DFT results

formula, symmetry, system, method, remark, result
amorphous In-Ga oxide (In:Ga = 1:2), -, "O atom (bonded to 1 In and 2 Ga; 2.72 Å from the defect) at interstitial H (charge -1; as a hydroxyl; nearest metals Ga at 2.4 Å, Ga at 2.5 Å, Ga at 2.5 Å, In at 2.9 Å and Ga at 3.2 Å)", r2SCAN, "such values missed their lab check; a learned potential made the glass; metals trap two of the electrons, and in HSE06 such forms are almost never as stable as charge +1", oxygen-17 quadrupolar coupling C_Q -6.17 MHz; ηQ 0.89
Mn substituting for Si at the (011) twin boundary in MnP-type NiSi, -, 1.51 solute atoms per nm², PBEsol + Landauer transport, the same calculation in r2SCAN missed its lab check on pure metals' clean boundaries; the solute hardly binds there; the solute's site lies off the boundary plane; what a magnetic solute adds depends strongly on the functional; may not be converged, solute-induced increase in specific grain boundary resistance 0.39 fΩ m²; specific resistance (resistance × area) 2.17 fΩ m²; mean electron reflection probability 55.2 %; Landauer G/A 0.2550 ×10¹⁵ S/m²
monoclinic HfO2, P21/c, "Nb on Hf's site next to interstitial N, charge -1, spin 1/2, about C1 symmetry, nucleus: Hf with 7 O at 2.03 to 2.27 Å, 3.95 Å from the atom with the most spin", r²SCAN on HSE06 geometries, this charge is never the stable one, local spin population from Voronoi analysis 0.005 electrons
c-boron arsenide, -, "Mn_B, most stable configuration of each charge state", r2SCAN, not checked against measurements, "relaxation volume in charge state -1 with the Fermi level at the valence band maximum 17.3 Å3; trace of the relaxation volume tensor for q = -1, EF at the CBM 18.4 Å3; biaxial strain coefficient of the formation energy ((001) plane, tensile strain positive) in charge state -1, Fermi energy at the valence-band maximum -233 meV/%; linear coefficient of E_f(ε) for uniaxial stress in the [110] direction, ε > 0 in tension, charge state -1, εF at the VBM -115 meV/%"
polar orthorhombic (Pca21) HfO2 with Sc on 12.5% of the cation sites and compensating vacancies on 3.12% of the O sites, -, "(001) film at 0% biaxial strain, one quasi-random Hf28Sc4O62 cell", r2SCAN, not checked against measurements, "⟨ε^S⟩, static relative permittivity 22.0; εzz^S (static, z along the film normal) 24.5; mean optical dielectric constant 4.64; εaa(0) at fixed strain, a being the long axis 19.5; ε22^S (static) 22.1; εc at fixed strain (static, polar axis) 24.5"
amorphous In-Ga-Zn-O (In:Ga:Zn = 1:1:2), -, "O atom (of a hydroxyl; neighbours Ga at 1.85 Å (which has 4 O), Zn at 1.97 Å (4 O); H at 0.996 Å; 1.0 Å from the defect) at interstitial H (charge -1; as a hydroxyl; nearest metals Ga at 2.3 Å, Zn at 2.5 Å, Ga at 2.5 Å, Ga at 2.8 Å and Zn at 3.0 Å)", LAK on r²SCAN geometries, "such values missed their lab check; a learned potential made the glass; metals trap two of the electrons, and in HSE06 such forms are almost never as stable as charge +1; includes a lasting rearrangement of the glass", oxygen-17 quadrupolar coupling C_Q 5.73 MHz; ηQ 0.60
hydroxylated α-Al₂O₃(0001) surface bearing 15.3 bridging OH per nm², -, "reaction O-H* + ZrI4 → O-ZrI3* + HI (first ligand exchange), computational cell spanning 1.37 nm^2", transition-state theory on RPBE//r²SCAN+rVV10, r2SCAN+rVV10 missed its lab check on barriers; a higher saddle may lie on the way; a lower path may exist, log10(kf/s⁻¹) at 100 °C starting from the adsorbed pre-reaction complex -6.0; log10(kf/s⁻¹) at 200 °C starting from the adsorbed pre-reaction complex -1.9; log10(kf/s⁻¹) at 300 °C starting from the adsorbed pre-reaction complex 0.7; log10(kf/s⁻¹) at 400 °C starting from the adsorbed pre-reaction complex 2.6
carbon (C), No. 227, "Al_C–B_C pair, charge -1, spin 1/2, about C3v symmetry, nucleus: C with 4 C at 1.51 to 1.56 Å, 4.23 Å from the atom with the most spin, mean of 3 alike", DD-PBE0 on HSE06 geometries, -, A_iso(¹³C) 3.22 MHz; b(¹³C) (where A∥ = a + 2b) 1.18 MHz; local spin population from Voronoi analysis 0.007 electrons
gallium nitride (GaN), -, "Ruᵢ, charge 0, atom: N with 1 Ru at 1.82 Å and 2 Ga at 1.85 to 1.92 Å, 1.8 Å from the defect", r2SCAN, the ground state's spin is unsure, N Bader charge q (ground state) -1.29 e; change in N Bader charge relative to the perfect crystal 0.32 e
adsorbate-free Ru(0001), -, "band of the skeletal bend at C bonded to two C, O and Ru (mixed with the skeletal bend at C bonded to two C and O; the 3rd highest in wavenumber of 4 such; one mode per cell) at the reacting site after the step Cu(acac)2 → Cu(acac)* + acac*, slab model with a cell area of 1.0 nm²", r²SCAN+rVV10, such values missed their lab check in r2SCAN+rVV10; the product may have lower forms, harmonic vibrational frequency 430 cm⁻¹; ω_harm (D in place of H) 402 cm⁻¹
amorphous In-Ga-Zn-O (In:Ga:Zn = 2:1:2), -, "Ga atom (bonded to 4 O; 3.81 Å from the defect) at an O vacancy with one H 2.2 Å away (charge -1; as H on metal; the missing O was bonded to 2 In and 1 Zn; the metals nearest to the vacant site are Zn at 1.7 Å, In at 2.0 Å, In at 2.4 Å, Zn at 2.9 Å and Ga at 3.5 Å)", r2SCAN, "not checked against measurements; a learned potential made the glass; metals trap two of the electrons, and in HSE06 such forms are almost never as stable as charge +1; without the cell's charged background, about 0.2 eV higher per unit of positive charge; with the core hole its sign may differ", "Ga 1s XPS binding energy shift (initial-state approximation) referenced to the mean of all Ga sites in the defect-free film 0.06 eV; ΔEB(Ga 1s, initial state) with respect to the same site in the defect-free cell 0.15 eV"
a bilayer of MoSSe (S-Mo-Se from the bottom) on MoSSe (Se-Mo-S from the bottom) in AbA BcB stacking, -, "at +2% biaxial strain, sites lettered from the bottom, anions in capitals", rev-vdW-DF2 with spin-orbit coupling, not checked against measurements, VBM at Γ relative to the vacuum level above -4.791 eV; wavefunction weight on layer 1 from the bottom at the valence band edge Ev 46 %; wavefunction weight on layer 2 from the bottom at the valence band edge Ev 54 %; K-valley conduction band edge Ec relative to the vacuum level on the upper side -4.239 eV; layer 1 contribution to the CBM (layers counted from the bottom) 100 %; layer 2 contribution to the CBM (layers counted from the bottom) 0.00 %
entrance complex for the WO₂Cl + GeH₃Cl abstraction channel of the gas-phase WO₂Cl₂ + GeH₃ reaction, -, S = 1/2, ωB97M-V//ωB97X-D3(BJ), not checked against measurements; strong spin-orbit coupling is left out, ΔH_298 with respect to the isolated reactants -15.9 kJ mol⁻¹
untwisted (0°) bilayer GaS under in-plane interlayer translation from AbbA BccB to AbbA CaaC, -, "with +4% biaxial strain applied, stacking notation starts at the bottom, capitals mark anions", rev-vdW-DF2, not checked against measurements, lattice constant (fixed at the monolayer value under this strain) 3.744 angstrom; change in the electrostatic potential step (top vacuum minus bottom vacuum) 1.1 mV; switchable 2D polarization (half the absolute change in out-of-plane dipole moment per unit area) 0.005 pC/m; critical shear stress for interlayer sliding 328 MPa; monolayer (1L) 2D stiffness C11 63.8 N/m; monolayer (1L) 2D stiffness C12 9.9 N/m
a 5-atom Sb cluster on bare TiC(100), -, lowest flat-lying form, r²SCAN+rVV10, -, "minimum Sb–Sb distance within the cluster 2.95 angstrom; shortest distance to a surface C atom 2.14 angstrom; Σq_Bader over the cluster atoms 0.73 e; net spin magnetisation of the cluster by Hirshfeld partitioning 0.0 μB; binding energy of the cluster to the surface, relative to the free cluster in the same frozen geometry (positive if bound) 10.38 eV"
trimolybdenum silicide (Mo₃Si), No. 223, iridium diffusing interstitially, r2SCAN, -, QTAIM (Bader) net atomic charge of Ir at the saddle point -1.81 e; μ(Ir) at the transition state 0 μB; relaxation volume at the saddle point 25.9 Å3; minimum Ir-Si distance at the transition state 2.08 angstrom; minimum Ir-Mo distance at the transition state 2.46 angstrom